Task: estimate the HSE06 result for NbAu3 in Pmmn (remark: without LO-TO splitting).
Answer: highest phonon wavenumber at q = 0 (without LO–TO splitting) 184 cm⁻¹

Task: estimate the PBEsol+DMFT result for Ti4AlC2N3 in #160.
Answer: calculated energy gap 0.00 eV